Computed values

RhNiAl2 in Fm-3m / HSE06 (remark: doubtful: it includes the strain energy of another functional's geometry) / formation energy -0.97 eV atom⁻¹
Sr3Ag8In3 in C2/m / r2SCAN+D3(BJ) / DOS near E_F (about ±0.4 eV) 0.429 states/eV per atom
Bi2Te3-type In2Te3, Sb_In center, on 1 of 14 sublattice sites / LDA (remark: doubtful: it includes the strain energy of another functional's geometry) / energy of substitution 0.73 eV
Co2CuAl3 (110) surface in P4/mmm, 8.0 Å thick film / PBEsol / γ_surf 2.05 J/m^2